Simulation summary

DFT-r2SCAN gives the (Si(La) + Zr(La)) complex in hexagonal lanthana in No. 164 (ground-state structure at each charge state q) (remark: not checked against measurements) a ΔV_rel (q = +2, E_F = E_V) of -7.3 Å3, a V_rel (q = +2, E_F = CBM) of -6.7 Å3, a linear strain dependence of the formation energy under in-plane biaxial tension on (001), defect charge +2, Fermi level pinned at the valence band edge of 472 meV/%, a dE_f/dε for uniaxial stress ∥ [100] (ε > 0 in tension, q = +2, E_F = E_VBM, min. over orientations) of 88 meV/% and an upper limit over orientations of the formation energy vs. tensile strain slope, uniaxial stress along [100], charge +2, Fermi energy at the valence band edge of 91 meV/%.
DD-r2SCAN predicts that the (Mg(Al) + Mg(Al)) complex in theta-aluminum oxide (ground-state structure at each charge state q) (remark: the pair may not be bound; not checked against measurements) has a ΔV_rel (q = -1, E_F = E_V) of 11.5 Å3 and a V_rel (q = -1, E_F = CBM) of 4.3 Å3.